Calculated properties

r2SCAN+rVV10 run on NbW₂(1 0 0) surface in Cmmm, No. 65, 4.8 Å film finished: E_vac − EF = 4.00 eV
r2SCAN+rVV10 run on Y3PdCu2 in P4/mmm, (110) surface, 4.9 Å film finished: E_vac − EF = 3.14 eV
MS-B86bl run on S₆SnTaV in Cm, No. 8, 2D form, 1 layer (remark: doubtful) finished: E_vac − EF = 5.83 eV
mBEEF run on Ba₂NiP(112̄0) surface in R3m, No. 160, 6.1 Å film finished: E_vac − EF = 2.17 eV
DFT (PBEsol) run on Ge₃Zr(0 0 1) surface in Cmcm, No. 63, 9.6 Å film finished: E_vac − EF = 4.28 eV
DFT (r2SCAN) run on MoNb₂Ti(1 1 0) surface in F4̄3m, No. 216, 4.5 Å film finished: E_vac − EF = 4.40 eV
optPBE-vdW run on CuZn3Ga in Cmcm, (010) surface, 17.2 Å film finished: E_vac − EF = 4.32 eV
DFT (PBEsol) run on Co₂NiSi₂Ti(1 0 0) surface in Pmn2₁, No. 31, 5.4 Å film finished: E_vac − EF = 4.63 eV
r2SCAN+rVV10 run on Ni₃RuY₄(1 1 0) surface in P4/mmm, No. 123, 7.1 Å film finished: E_vac − EF = 3.55 eV
DFT (PBEsol) run on Ir₂PdSi₂(1 0 0) surface in P4/mbm, No. 127, 10.5 Å film finished: E_vac − EF = 5.09 eV
DFT-LDA run on AuCuSi(1 1 0) surface in F4̄3m, No. 216, 6.1 Å film finished: E_vac − EF = 4.94 eV
DFT (r2SCAN) run on IrPdSi₂(0 1 0) surface in P2₁/m, No. 11, 10.5 Å film finished: E_vac − EF = 4.78 eV
hybrid DFT (HSE06) run on FePTe(0 0 1) surface in P2₁/c, No. 14, 11.0 Å film finished: E_vac − EF = 4.73 eV
DFT (r2SCAN) run on AsSc₄Te₃(1 0 0) surface in I4/mmm, No. 139, 8.5 Å film finished: E_vac − EF = 3.18 eV
rev-vdW-DF2 run on AgAu₆In₃(0 1 0) surface in P2₁/m, No. 11, 4.6 Å film finished: E_vac − EF = 4.74 eV
DFT (r2SCAN) run on Co₃Ni₂O₈(1 0 0) surface in C2/m, No. 12, 8.9 Å film finished: E_vac − EF = 5.64 eV
DFT (r2SCAN) run on CoRh₄(1 0 0) surface in C2/m, No. 12, 11.4 Å film (remark: doubtful) finished: E_vac − EF = 4.75 eV
r2SCAN+D3(BJ) run on NbS₁₀Sn₂Ti₂ in C2/m, No. 12, 2D form, 2 layers (remark: doubtful: the cells may differ in a second way, such as a distortion that only some of them made, so their differences needn't come from the stated change) finished: E_vac − EF = 5.93 eV
DFT (PBEsol) run on Al₅RhRu₄, slab cut parallel to the (110) plane, about 9 Å thick ({310} on the underlying cubic axes), with In for the outermost Al finished: E_vac − EF = 4.15 eV
revTPSS run on Ca₆OSn₂(1 1 1) surface in Fm3̄m, No. 225, 22.5 Å film finished: E_vac − EF = 3.28 eV
MS-B86bl run on AsFe₃(1 1 1) surface in Pm3̄m, No. 221, 6.2 Å film finished: E_vac − EF = 4.30 eV
HISS run on Co₄Ga₃Zn(112̄0) surface in R3̄m, No. 166, 10.0 Å film (remark: doubtful: the cells may be in different spin or electronic states, so their differences needn't come from the stated change) finished: E_vac − EF = 4.61 eV
hybrid DFT (HSE06) run on Mg3Y3PtPd2 in P-62m, (10-10) surface, 12.6 Å film finished: E_vac − EF = 3.06 eV
DFT (r2SCAN) run on TiV₃(0 0 1) surface in Cmcm, No. 63, 6.3 Å film finished: E_vac − EF = 4.72 eV
DFT (PBEsol) run on IrRh2In4 in R-3m, (10-11) surface, 7.7 Å film finished: E_vac − EF = 4.15 eV
DFT (PBEsol) run on Ge₂Pt, slab cut parallel to the (110) plane, about 11 Å thick finished: E_vac − EF = 4.76 eV
DFT (PBEsol) run on HfTi3Cu2 in P4mm, (110) surface, 4.2 Å film finished: E_vac − EF = 4.09 eV
rev-vdW-DF2 run on AlNb₂Ta(1 1 0) surface in P4/mmm, No. 123, 7.2 Å film finished: E_vac − EF = 5.06 eV
r2SCAN+D3(BJ) run on Ta3VN4 in P-6m2, (11-20) surface, 5.8 Å film finished: E_vac − EF = 4.29 eV
DFT (PBEsol) run on YbF3, (010) film, about 10 Å thick, with Br for the outermost F (remark: doubtful) finished: E_vac − EF = 6.50 eV
mBEEF run on Ag₆Au₃In₂, slab cut parallel to the (001) plane, about 10 Å thick (on the ordered crystal's own axes) finished: E_vac − EF = 4.29 eV
r2SCAN+SOC run on CuTi₂W(1 1 0) surface in P4/mmm, No. 123, 8.9 Å film finished: E_vac − EF = 4.50 eV